| Formula | Case | Functional | Remark | Result |
|---|---|---|---|---|
| interstitial B at the metastable form of the coincidence interface of Al-terminated θ-CuAl2(001) with Ta-terminated WC-type TaN(0001) | most stable site, one solute atom per 1.08 nm², matched at 3:15 surface cells, rotated by 15°, TaN strained by 0.1% and -3.7% | DFT (r2SCAN) | an idealized interface, with no sites tried inside the TaN; the clean interface may be only metastable | nearest Cu neighbor distance of the B solute 2.07 Å; nearest Al neighbor distance of the B solute 2.30 Å; nearest Ta neighbor distance of the B solute 2.33 Å; Voronoi atomic volume of segregated B 10.6 Å^3 |
| B at the Σ5 symmetric tilt grain boundary on the (310) plane with [001] tilt axis in fcc Cu | lowest-energy site, one solute atom per 0.81 nm² | DFT (r2SCAN) | - | nearest Cu neighbor distance of the B solute 2.10 Å; net Bader charge of the B solute -0.36 e; Voronoi atomic volume of segregated B 8.4 Å^3 |